Calculated properties

compound  symmetry  system  theory  result
RbZnBP2O8  P-1  -  r2SCAN  highest phonon frequency ω_max 1233 1/cm; maximum longitudinal phonon frequency at the Gamma point 1233 1/cm; phonon band centre 520 1/cm; θD (from mean phonon frequency) 998 K; maximum phonon gap 134 1/cm; ZPVE 96.7 meV per atom
CaV4O9  P4/n  -  r2SCAN+U  combined compliance S11 + S12 (0 K) 4.47 1/TPa; 0 K compliance matrix element S13 -2.71 1/TPa; 0 K compliance matrix element S33 22.0 1/TPa
Sn(PO4)F  #62  p-type conduction  r2SCAN + SOC  Seebeck coefficient S at T = 900 K and doping concentration 1e+18 cm⁻³ 822 uV/K; Seebeck coefficient S at T = 900 K and doping concentration 1e+19 cm⁻³ 624 uV/K; Seebeck coefficient S at T = 900 K and doping concentration 1e+20 cm⁻³ 425 uV/K; Seebeck coefficient S at T = 900 K and doping concentration 1e+21 cm⁻³ 225 uV/K
Ca2ZnSb2  #72  -  r2SCAN+rVV10  root-mean-square displacement of antimony atoms along a at 298 K 0.108 Å; rms displacement u_rms of Sb along [010] at T = 298 K 0.103 Å; square root of the c-axis mean-square displacement (MSD) of Sb at 298 K 0.100 Å
BeSiSb2  I-42d  -  r2SCAN+rVV10 and r2SCAN  main Raman peak position 486 1/cm; area fraction of the most intense Raman line in per cent 26; absolute Raman scattering efficiency of the strongest line 7300 ×10⁻⁹ per cm per sr; Raman efficiency summed over all modes 28000 ×10⁻⁹ per cm per sr; directionally averaged high-frequency permittivity 12.12
Ba2ZnHfS5  #36  -  HSE06 + SOC  intrinsic thermopower at 900 K -732 uV/K
ZnMnSi2O6  #15  T/K = 600  r2SCAN+U  50% thermal conductivity accumulation frequency 76 1/cm; 90% thermal conductivity accumulation frequency 567 1/cm
calcium scandium oxide  #63  -  r2SCAN  calculated bandgap 3.3 eV